Simulation summary

When ordered Ge0.25Sn0.75S1.25Te0.75 [P3m1] is calculated with rev-vdW-DF2, the volume is 25.5 Å³/atom. We ran PET-OMat-S (machine-learned potential) on Mg2Pt9Pd [P4/mmm] and found that its volume is 15.5 Å³/atom. We ran MACE-MPA-0 (machine-learned potential) on Pt3AuZn4 [P4/mmm] and found that its volume is 14.9 Å³/atom. When SbGaSe2Te [R3m] (under 8 GPa pressure) is calculated with rev-vdW-DF2, the volume is 22.8 Å³/atom. We ran HSE06 on ordered Rb0.5Na2.5As [Immm] and found that its volume is 32.0 Å³/atom. When Rb2TlScCl6 [P4/mmm] is calculated with PBEsol, the volume is 32.1 Å³/atom. When Ca3GeO5 [P-43m] (-0.5% equibiaxial strain in (001)) is calculated with HSE06, the volume is 14.4 Å³/atom. When CsMg2Cd2As3 [P4mm] is calculated with PET-MAD-S 1.6+D3(BJ) (machine-learned potential), the volume is 26.7 Å³/atom.